Simulation summary

amorphous InGaZnO4 of low density (5.24 g/cm³), O atom (bonded to 1 In and 2 Ga; 2.48 Å from the defect) at interstitial H (charge -1; as H on metal; nearest metals Ga at 1.6 Å, Ga at 1.8 Å, Ga at 2.6 Å, Zn at 2.7 Å and Zn at 3.4 Å) by LAK on r2SCAN geometries (remark: such values missed their lab check; a learned potential made the glass; usually not the lowest form at this charge) → oxygen-17 quadrupolar coupling C_Q 4.81 MHz